{"compound": "wurtzite GaN", "space_group": "P63mc", "system": "Sc on Ga's site next to a vacancy of N, charge +2, spin 1/2, about Cs symmetry, nucleus: Sc with 3 N at 2.02 to 2.05 Å, part of the defect and with the most spin", "method": "r2SCAN on HSE06 geometries", "Voronoi atomic spin population ρ [electrons]": 0.192}
{"compound": "Si(001)-(2×1) slab with the remaining surface sites passivated by hydrogen", "system": "band of the rock of SiH3 bonded to Ge (2 modes per cell) at the reacting site after the step SiH3CH3(g) → SiH3* + CH3* (at neighbouring atoms of two dimers in one row (bare Ge and bare Ge)), 2.4 nm² cell", "method": "GGA-PBEsol", "remark": "not checked against measurements; the product may have lower forms", "integrated IR absorption intensity per cell, polarised along the surface normal [km/mol]": 0.7}
{"compound": "perovskite (BaTiO3)_8 containing 4 Ba-site La and 4 Ti-site Ga", "system": "one quasi-random cell, stress-free", "method": "DFT-LDA", "remark": "not checked against measurements", "formation energy relative to 0.5 perovskite BaTiO3 + 0.5 perovskite LaGaO3 [meV per formula unit]": 40.2}
{"compound": "monoclinic ZrO2", "space_group": "No. 14", "system": "Ir at the Zr position (IrZr), charge 0, spin 1/2, about C1 symmetry, nucleus: O with 1 Ir at 2.07 Å and 3 Zr at 2.19 to 2.32 Å, 2.07 Å from the atom with the most spin", "method": "r2SCAN on HSE06 geometries", "C_Q(¹⁷O) [MHz]": -4.22, "Voronoi atomic spin population ρ [electrons]": 0.052}